At the PET-OMat-S (machine-learned potential) level, an ultrathin sheet of germanium monosulfide (ε_biax = +0.5% in plane) shows a lowest Γ-point phonon frequency excluding acoustic modes (imaginary reported as negative) of 88.66 1/cm.